Calculated properties

r2SCAN+rVV10 gives RbK3Pt2As2 [Pm] a net spin magnetic moment including spin–orbit interaction of 0.90 μB per formula unit.
HSE predicts that Pd6In2Te [P-62m] has a calculated band gap with SOC of 0.00 eV.
r2SCAN+rVV10 gives RbTmSnBr6 [P312] a VB1–VB2 splitting of 1.10 eV.
r²SCAN predicts that MgTaPd6 [P4/mmm] has a DOS at EF with SOC of 0.30 per eV per atom.
r²SCAN gives La2Mg16Bi [R3m] a shortest Mg–Mg distance of 2.94 Å, a Mg–Bi nearest-neighbor distance of 3.00 Å, a La–Bi nearest-neighbor distance of 3.45 Å and a La–Mg nearest-neighbor distance of 3.59 Å.
r²SCAN gives Zr4NbC5 [I4/mmm] a 4d-projected electron count per Zr site in the occupied bands of 2.8, a 4d-projected electron count per Nb site in the occupied bands of 3.8, a 2p-projected electron count per C site in the occupied bands of 3.3 and an occupied C 2p band center relative to the Fermi level of -3.14 eV.
r²SCAN gives Cs2RbBiF6 [Fm-3m] a CBM effective mass of 1.40 m₀.
r²SCAN gives Ag2CuPS4 [I-4] an elastic constant C16 of -3.1 GPa.
r²SCAN gives zinc molybdenum oxide (ZnMoO4) [P2/c] an elastic constant C46 of -12.6 GPa.
r²SCAN predicts that CoInAs [Pmn21] has a size of the In NMR quadrupolar coupling CQ of 481 MHz, a highest In NQR frequency of 73.3 MHz, a Vzz(As) of 24.8 ×10²¹ V/m², an As-site field-gradient asymmetry parameter of 0.49, a size of the As NMR quadrupolar coupling CQ of 186 MHz and a highest As NQR frequency of 96.9 MHz.
r²SCAN gives PtSi64 [R-3m] a volume of 20.1 A^3/atom.
r2SCAN+rVV10 predicts that Ba2Ti3S8 [C2/m] has an electron effective mass for density of states calculations of 2.6 m₀, an effective DOS Nc (T = 300 K) of 1e+20 cm⁻³, a CB1–CB2 separation of 0.26 eV, a hole eff. mass of 0.86 m₀, a valence-band density-of-states effective mass of 2.2 m₀ and a valence-band effective DOS at 300 K of 7.9e+19 cm⁻³.
r2SCAN shifted to the HSE06 gap gives LaMg2CrH8 [P-3m1] a refractive index for 589 nm light polarised normal to the c axis of 2.84 and a refractive index n in the crystallographic c direction at λ = 589 nm of 2.98.
r²SCAN predicts that Pd2In3 [P-3m1] has a C_abs/V of a small sphere in water (400–700 nm) of 16 μm²/μm³ and a C_abs/V of a small sphere in water (700–1350 nm) of 6.2 μm²/μm³.
r2SCAN+rVV10 gives the 193Ir Mössbauer spectrum of InIrSe3 [C2/m] an Ir IS vs. Ir metal of -0.94 mm/s.
r2SCAN+rVV10 gives AgGe3Te4 [Imm2] an imaginary dielectric function ε2 (interband only) at 0.5 eV of 55, an imaginary dielectric function ε2 (interband only) at 0.75 eV of 35, an imaginary dielectric function ε2 (interband only) at 1 eV of 29, an imaginary dielectric function ε2 (interband only) at 1.25 eV of 39, an imaginary dielectric function ε2 (interband only) at 1.5 eV of 52 and an imaginary dielectric function ε2 (interband only) at 2 eV of 42.
r²SCAN gives WCoPt6 [C2/m] a normalized volume derivative of the magnetic moment, (V/M)(dM/dV) of 0.47 and a bulk modulus of 266 GPa.
r²SCAN predicts that ScAg4 [I4/m] has a shortest Ag–Ag distance of 2.91 Å and a Sc–Ag nearest-neighbor distance of 2.92 Å.
r²SCAN gives Sr3Ca4Zn [P4/mmm] a volume of 42.6 A^3/atom.
r²SCAN predicts that Ba4MgSn3O12 [Im-3m] has a C_abs/V of a small sphere in water (400–700 nm) of 0.96 μm²/μm³ and a C_abs/V of a small sphere in water (700–1350 nm) of 14 μm²/μm³.
r2SCAN+rVV10 gives Ca6PtP2 [P-62m] a density of 3.63 g/cm3.
r²SCAN predicts that Zr4AuC3 [P63/mmc] has a Fermi-level density of states of 0.42 per eV per atom.
r2SCAN+U gives BiFe2OsO8 [Cmmm] a largest spin magnetic moment in an atom-centered sphere of 3.94 μ_B.
HSE predicts that RbLaVS4 [P-1] has a maximum absolute site-projected moment within V spheres of 0.88 μ_B.